- Si: PBEsol (remark: doubtful: it includes the strain energy of another functional's geometry) relative energy ΔE vs. the lonsdaleite-type polymorph -9.74 meV per atom